Simulation summary

We ran ωB97M-V//PBE0-D3(BJ) on the gas-phase reaction CH3CH2NHCH3 → CH3NH2 + C2H4 (remark: not checked against measurements) and found that its reaction enthalpy at 298 K is 80.1 kJ/mol. When an O atom (bonded to 3 Ga at 1.84 to 2.07 Å) in amorphous In-Ga oxide (In:Ga = 1:5) (defect-free, quenched sample 1) is calculated with r2SCAN with semicore states (remark: such values missed their lab check; a learned potential made the glass), the quadrupole coupling C_Q of ¹⁷O is -3.87 MHz. When the formation of CHOH* and O* from HCOOH* on the Ru(0001) slab with EtCp preadsorbed at a surface density of 1.9 nm⁻² (A = 1.59 nm²) is calculated with rev-vdW-DF2 (remark: this method missed its lab check on clean surfaces' barriers), the activation barrier from the adsorbed reactant is 0.71 eV. We ran optB88-vdW//rev-vdW-DF2 on CH2CCHCC* dissociation to CHCCHCC* + H* on the RhAl(110) surface exposing both Al and Rh (remark: the same calculation in rev-vdW-DF2 missed its lab check) and found that its activation barrier from the adsorbed reactant is 0.78 eV. When the gas-phase dissociative ionization e⁻ + Zr(NMe2)(OH)2 → Zr(OH)2 + NMe2⁺ + 2 e⁻ is calculated with B2GP-PLYP-D3(BJ)//ωB97X-D3(BJ) (remark: not checked against measurements; a ground state's spin is unsure; the ion is taken intact, though it has a lower isomer), the thermochemical threshold energy at 0 K is 12.95 eV. When Er on Si's site in zinc-blende GeSi (F-43m) (ordered model, charge -1, Er relaxed off the site, no free-carrier scattering, 1e20 defects/cm³) is calculated with r2SCAN + T-matrix and Boltzmann transport (remark: this method missed its lab check on dopants that give free carriers; the real, disordered material conducts heat much less well; rough, as an atom is too loosely held to be harmonic), the mean phonon-defect scattering rate from the mass change alone (0.5 THz) is 0.038 ns⁻¹, the mean phonon-defect scattering rate from the mass change alone (1 THz) is 0.80 ns⁻¹, the mean phonon-defect scattering rate from the mass change alone (1.5 THz) is 7.6 ns⁻¹, the mean phonon-defect scattering rate from the mass change alone (2 THz) is 92 ns⁻¹, the mean phonon-defect scattering rate from the mass change alone (3 THz) is 56 ns⁻¹ and the mean phonon-defect scattering rate from the mass change alone (4 THz) is 34 ns⁻¹. When an O atom (bonded to 3 In and 1 Zn; 2.86 Å from the defect) at interstitial H (charge -1; as H on metal; nearest metals Zn at 1.6 Å, In at 1.9 Å, Ga at 2.8 Å, In at 2.9 Å and In at 2.9 Å) in amorphous multicomponent oxide with In, Ga and Zn cations in a mole ratio of 1:2:1 is calculated with DFT (r2SCAN) (remark: not checked against measurements; a learned potential made the glass; usually not the lowest form at this charge; without the cell's charged background, about 0.2 eV higher per unit of positive charge; with the core hole its sign may differ), the initial-state O 1s binding-energy shift (relative to its element's mean in the defect-free film) is -0.21 eV and the initial-state O 1s binding-energy shift (relative to the same atom without the defect) is 0.13 eV. When the reaction CCH2CH2CCCH2CHC* → CCH2CH2C* + CCH2CHC* on Ir(211) is calculated with rev-vdW-DF2 (remark: this method missed its lab check), the activation barrier from the adsorbed reactant is 1.37 eV. When gaseous MoCl4 (name: molybdenum tetrachloride) is calculated with PBE0-D3(BJ)//ωB97X-D3(BJ) (remark: not checked against measurements), the vertical ionization energy is 8.98 eV, the adiabatic ionization energy is 8.80 eV, the vertical electron affinity is 1.91 eV, the adiabatic electron affinity is 2.69 eV and the anion vertical detachment energy is 3.34 eV. When the band of the rock of CH3 bonded to N (the 2nd highest in wavenumber of 3 such; one mode per cell) at the reacting site after the step Ge-H* + SiMe3(NMe2) → Ge-NMe2* + SiHMe3 on H-saturated Ge(100)-2×1 (two H per dimer, one on each Ge) (simulation cell of 1.3 nm²) is calculated with DFT (PBEsol) (remark: not checked against measurements; the product may have lower forms; rough, from few k-points), the infrared intensity (per cell, summed over both in-plane directions) is 55 km/mol. We ran LAK on r2SCAN geometries on a Ga atom (neighbours O at 1.83, 1.89 and 1.93 Å; H at 1.55 Å; nearest metal Ga at 3.11 Å; 1.55 Å from the defect) at an O vacancy holding one H (charge -1; as H on metal; the missing O was bonded to 3 Ga; nearest metals Ga at 1.4 Å, In at 2.1 Å, Zn at 2.4 Å, Ga at 3.3 Å and Ga at 3.4 Å) in amorphous multicomponent oxide with In, Ga and Zn cations in a mole ratio of 1:3:2 (remark: such values missed their lab check; a learned potential made the glass; metals trap two of the electrons, and in HSE06 such forms are almost never as stable as charge +1) and found that its quadrupole coupling C_Q of ⁷¹Ga is -27.5 MHz and its field-gradient asymmetry η is 0.38. When an H atom (of a hydroxyl; nearest O at 0.980 and 1.90 Å; its O has In at 2.23 Å (which has 5 O), In at 2.27 Å (6 O), In at 2.43 Å (6 O)) at an O vacancy holding two H (charge +2; as one H on metal and a hydroxyl; the missing O was bonded to 2 In and 1 Ga; nearest metals Ga at 1.9 Å, In at 2.3 Å, In at 2.3 Å, Ga at 3.6 Å and In at 3.7 Å) in amorphous In-Ga-O with In:Ga = 1:1 is calculated with LAK on r2SCAN geometries (remark: such values missed their lab check, which had only other elements; a learned potential made the glass), the quadrupole coupling C_Q of ²H is 0.250 MHz and the field-gradient asymmetry η is 0.06. We ran RPBE on N impurity at the coincidence interface of (110)-oriented Mo and (0001)-oriented Ti (one impurity atom per 1.05 nm², near-coincidence match of 15:14 surface cells, in-plane rotation 0.4°, misfit accommodated by straining the titanium 1.4% and -0.6%) (remark: not checked against measurements; an idealized interface, with no sites tried inside the Ti; the partner has distorted) and found that its segregation energy from an interstitial site in bulk Mo (negative if bound) (most stable site) is -3.44 eV. When tetragonal P42/nmc Hf0.5Zr0.5O2 with Ba substituting 3.12% of the cation sites and charge-compensating vacancies on 1.56% of the O sites (coherent with the (111) plane of the polar phase at 0% biaxial strain, in its own most stable orientation, one SQS supercell (Zr16Hf15BaO63)) is calculated with DFT (r2SCAN) (remark: not checked against measurements; the tetragonal cell is distorted, and is tetragonal only on average), the calculated band gap (counting any defect levels) is 4.34 eV. We ran transition-state theory on ωB97M-V//r2SCAN+rVV10 on the reaction N-H* + HfCp(NMe2)3 → N-Hf(C5H5)(NMe2)2* + HNMe2 (HfCp(NMe2)3 = (cyclopentadienyl)tris(dimethylamido)hafnium) at a full inhibitor layer of 2,2,6,6-tetramethyl-3,5-heptanedione (enol) (bound by Hthd + NH2* → C11H19O2* + NH3; 1.7 per nm²), less one molecule per cell, on amorphous Si3N4 with 4.3 NH2 and 4.3 NH per nm² (1.16 nm² cell, gas at 10 Pa) (remark: not checked against measurements; its edge-sharing tetrahedra may be unusually reactive; one patch of a glass that a learned potential made; the reference layer relaxed to a lower form; the slab has a lower form; with estimated vibrations) and found that its log10 of the net rate per site in s⁻¹, ignoring competing reactions (150 °C) is -3.9, its log10 of the net rate per site in s⁻¹, ignoring competing reactions (250 °C) is -4.1 and its log10 of the net rate per site in s⁻¹, ignoring competing reactions (350 °C) is -4.2. We ran r2SCAN+rVV10 on a loss peak (mostly the Si-H stretch of SiH bonded to three Si) in the infrared difference spectrum (after less before, reacting groups only, field normal to the surface, 20 cm-1 line width) of the step N-H* + MoO2Cl2 → N-MoO2Cl* + HCl on Si(100)-(2×1), with one NH2 and one H on each dimer, and every NH2 on the same side of the row (1.2 nm² cell) (remark: the product may have lower forms) and found that its harmonic wavenumber is 2125 cm-1.